First-principles data

Formula  System  Functional  Remark  Unrelaxed removal energy of neutral Cl (all atoms fixed) [eV]
OH-bearing amorphous InGaZnO4 in reconstructed form, with HCl added at 3.4 per nm²  recoil ejection of Cl from the surface, momentum imparted along the outward normal to the topmost atom, Cl, held to the surface by 1 Cl-Zn bond, 1.16 nm² surface cell at 0 K  r²SCAN  not checked against measurements; a learned potential made the glass  4.54